Computed values

Task: estimate the HSE06 result for the point defect Sc_Mo in hexagonal MoTe₂ (sublattice concentration 1/8).
Answer: computed HOMO-LUMO energy gap ΔE_HL 0.113 eV, net magnetic moment of the simulation cell (spin only) 3 Bohr magnetons and largest on-site spin moment 0.847 Bohr magnetons

Q: What does HSE06 give for V substituting for Cr in Sc2CrH6 (space group Fm-3m) (1 in 4)?
A: The computed HOMO-LUMO energy gap ΔE_HL is 0.926 eV, the net magnetic moment of the simulation cell (spin only) is 1 Bohr magnetons and the largest on-site spin moment is 0.791 Bohr magnetons.

Q: What does GFN1-xTB (tight binding) give for SiGe (space group Cmc2₁, no. 36)?
A: The computed HOMO-LUMO energy gap ΔE_HL is 0.058 eV.

Q: What does MS1 give for the point defect Si_Ga (site 2 of 4) in InGa₂AsSb₂ (space group P3m1, no. 156) (sublattice concentration 1/12)?
A: The computed HOMO-LUMO energy gap ΔE_HL is 0.000 eV.

Q: What does N12 give for cadmium mercury oxide (Cd₂HgO₃) (space group R3̄m, no. 166)?
A: The computed HOMO-LUMO energy gap ΔE_HL is 0.110 eV.

Task: estimate the HSE06 result for the point defect Al_Ge (site 1 of 5) in Sn₅Ge₅Si₂ (space group P3m1, no. 156) (sublattice concentration 1/15).
Answer: computed HOMO-LUMO energy gap ΔE_HL 0.000 eV

Task: estimate the r2SCAN result for Al substituting for Zn in stannite Cu2ZnGeSe4 (space group I-42m) (1 in 4).
Answer: computed HOMO-LUMO energy gap ΔE_HL 0.000 eV

Q: What does SCAN+rVV10 give for Sn substituting for As in Ga2AlAsSb2 (space group C222) (25% Sn)?
A: The computed HOMO-LUMO energy gap ΔE_HL is 0.000 eV.

Q: What does PBEsol give for the point defect Ta_Ca in cubic antiperovskite Ca₃GeO (sublattice concentration 1/24) (remark: doubtful: the moment doesn't fit the electron count, so bands are partly filled on this k-mesh)?
A: The computed HOMO-LUMO energy gap ΔE_HL is 0.000 eV.

Q: What does evGW@r2SCAN give for a vanadium-for-silicon substitution in Cu₂SiS₃ (space group Cmc2₁, no. 36) (sublattice concentration 1/6)?
A: The computed HOMO-LUMO energy gap ΔE_HL is 1.184 eV.

Task: estimate the HSEsol result for the point defect Cd_In (next to 1 P and 3 Sb) in In₂Al₃P₃Sb₂ (space group R3m, no. 160) (sublattice concentration 1/8).
Answer: computed HOMO-LUMO energy gap ΔE_HL 0.000 eV

Task: estimate the r2SCAN result for the point defect Sr_Cs in cesium palladium fluoride (Cs₂PdF₄) (space group P4/mmm, no. 123) (sublattice concentration 1/8).
Answer: computed HOMO-LUMO energy gap ΔE_HL 0.000 eV

Q: What does HSE06 give for the point defect Ga_Mn (next to 4 Co and 4 Mn) in Mn-Co-Al compound Mn₂CoAl (space group F4̄3m, no. 216) (sublattice concentration 1/16) (remark: doubtful: the moment doesn't fit the electron count, so bands are partly filled on this k-mesh)?
A: The computed HOMO-LUMO energy gap ΔE_HL is 0.000 eV, the net magnetic moment of the simulation cell (spin only) is 62.77 Bohr magnetons and the largest on-site spin moment is 3.783 Bohr magnetons.

Q: What does HSEsol give for the point defect As_O in hexagonal LiO (space group P6₃/mmc, no. 194) (doped with 25% arsenic)?
A: The computed HOMO-LUMO energy gap ΔE_HL is 0.000 eV, the net magnetic moment of the simulation cell (spin only) is 0.919 Bohr magnetons and the largest on-site spin moment is 0.441 Bohr magnetons.

Q: What does LDA give for the point defect Vac_Te⁰ (site 1 of 2) in lead mercury telluride (Pb₅HgTe₆) (space group C2/m, no. 12) (cell size N_atoms = 36)?
A: The computed HOMO-LUMO energy gap ΔE_HL is 0.000 eV.

Task: estimate the HSE06 result for the point defect Te_As in chalcopyrite ZnSiAs₂ (doped with 25% tellurium).
Answer: computed HOMO-LUMO energy gap ΔE_HL 0.000 eV

Task: estimate the DD-r2SCANH result for Br substituting for S (site 1 of 3) in GeS2 (space group Fdd2) (1 in 24).
Answer: computed HOMO-LUMO energy gap ΔE_HL 2.369 eV, net magnetic moment of the simulation cell (spin only) 1 Bohr magnetons and largest on-site spin moment 0.234 Bohr magnetons

Q: What does AM05 give for In₂PAs (space group Pmm2, no. 25)?
A: The computed HOMO-LUMO energy gap ΔE_HL is 0.145 eV.

Q: What does PBEsol give for Mg₄Pb₈Se₁₁I (space group P3̄m1, no. 164)?
A: The computed HOMO-LUMO energy gap ΔE_HL is 0.000 eV.

Q: What does LDA give for Zn substituting for In in InGaSb2 (space group I-42d) (1 in 8)?
A: The computed HOMO-LUMO energy gap ΔE_HL is 0.000 eV.

Q: What does B1WC give for the point defect Ru_W in tungsten oxide (WO₃) (space group Pbcn, no. 60) (sublattice concentration 1/8) (remark: doubtful: the moment doesn't fit the electron count, so bands are partly filled on this k-mesh)?
A: The computed HOMO-LUMO energy gap ΔE_HL is 0.000 eV, the net magnetic moment of the simulation cell (spin only) is 1 Bohr magnetons and the largest on-site spin moment is 0.592 Bohr magnetons.

Q: What does r2SCAN+rVV10 give for the point defect Bᵢ⁰ in Sb₂Se (space group P3̄m1, no. 164) (cell size N_atoms = 36)?
A: The computed HOMO-LUMO energy gap ΔE_HL is 0.000 eV.

Q: What does PBEsol give for the point defect C_N (site 3 of 4) in indium aluminum nitride (In₄Al₃N₇) (space group I4̄m2, no. 119) (doped with 14.3% carbon)?
A: The computed HOMO-LUMO energy gap ΔE_HL is 0.000 eV.

Q: What does HSE06 give for the point defect Y_Ba in barium lanthanum ruthenium oxide (Ba₂LaRuO₆) (space group P1̄, no. 2) (sublattice concentration 1/6) (remark: not the ground state)?
A: The computed HOMO-LUMO energy gap ΔE_HL is 0.708 eV and the net magnetic moment of the simulation cell (spin only) is 8 Bohr magnetons.